Computed values

crystal & space group & case & theory & d$_{min}$(He-Zr) [Å] & d$_{min}$(He-Si) [Å] & distance from He to the nearest ideal Si lattice site (vacant) [Å] \\
\hline
ZrSi$_2$ & Cmcm, no. 63 & helium trapped by the silicon vacancy, symmetry-distinct Si site of lowest energy, 4 He–Zr and 6 He–Si contacts & r2SCAN & 2.66 & 2.73 & 0.77 \\